Simulation summary

formula & symmetry & functional & mean Bader effective charge QB of K [e] & mean Bader effective charge QB of V [e] & mean Bader effective charge QB of S [e] & mean Bader effective charge QB of O [e] \\
\hline
K3VO10S2 & P21 & DFT (r2SCAN) & 0.90 & 2.24 & 4.04 & -1.30 \\